Calculated properties

Ti8NbVCo2 (I4/mmm), (001)-plane biaxial strain: +1% | HSE06 | DOS within ~0.4 eV of E_F 1.124 states/eV per atom
BaSr2ZrAl2O9 (P-3m1), (0001)-plane biaxial strain: -1% | PBEsol | DOS within ~0.4 eV of E_F 0.627 states/eV per atom | strain energy 2.242 meV per atom | mean in-plane normal stress in the tension-positive convention -2.938 GPa
Ca2Mg2SiGe5 (Pm) | OFR2 | DOS within ~0.4 eV of E_F 0.228 states/eV per atom
NiPt5Cu4Ga2 (C2/m), external pressure of 12 GPa | optB86b-vdW | DOS within ~0.4 eV of E_F 0.409 states/eV per atom